DFT results

BaZnIn₃ (I4mm), (110) surface plane; r2SCAN; workfunction 3.39 eV
Sc₆TeSe₃ (P2₁/m), (100) surface plane; r2SCAN; workfunction 3.45 eV
D022 WNi₃, (112) surface plane, spin polarisation off; r2SCAN; workfunction 5.16 eV
HfRh₃B (Pm3̄m), (111) surface plane; r2SCAN+rVV10; workfunction 5.13 eV
K (Im-3m), (310) surface; r2SCAN; workfunction 2.22 eV; vs observed: K (Im-3m): work function = 2.29 eV (polycrystal, photoelectric effect)
UMoSi (Pnma), (012) surface plane; r2SCAN; workfunction 3.69 eV
Zr₆C₂O (Pnnm), (102) surface plane; r2SCAN; workfunction 3.16 eV
Tb₃NiSi₂ (Pnma), (001) surface plane; r2SCAN; workfunction 3.48 eV
Co₄Be₃Ge (P4/mmm), (112) surface plane, spin polarisation off; r2SCAN+rVV10; workfunction 5.05 eV
Hf2In (I4/mcm), (312) surface; r2SCAN+rVV10; workfunction 4.18 eV
TiTa₅C₃ (C2/m), (101̄) surface plane; r2SCAN; workfunction 3.68 eV
Y₃ReC₃ (Cmcm), (111) surface plane; r2SCAN; workfunction 3.09 eV